When ScAlN2 (scandium aluminum nitride) [C2/m] (-3% [001] uniaxial strain) is calculated with DFT-PBEsol, the static dielectric constant is 37.
When Ca2H3NO6 [P-62m] is calculated with DFT-PBEsol, the static dielectric constant is 11.
When Al3GaP2Sb2 [P-4m2] is calculated with DFT-PBE (remark: doubtful), the static dielectric constant is 14.
We ran DFT-PBE on alpha-CoNaO2 (remark: doubtful) and found that its static dielectric constant is 11.